Calculations on diffusion of the Si vacancy along the coincidence interface of B20 CoSi(001) with bcc Ta(110) (6:15 surface cells in registry, relative rotation 1°, tantalum strained by 2.7% and -3.2%) with r2SCAN meta-GGA (remark: this method missed its lab check; an idealized interface; the host has moments that may be an artifact; not relaxed in its magnetic state; r2SCAN probably overstates its magnetism; the interface was relaxed in a higher electronic state) yield a segregation energy from the same defect in bulk CoSi (negative if bound) of -1.35 eV.